gaseous VI2⁻, quintet, anion of: vanadium diiodide; ωB97X-D3(BJ); V-I distance (center to ligand) 2.666 Å; I-V-I angle 180 degrees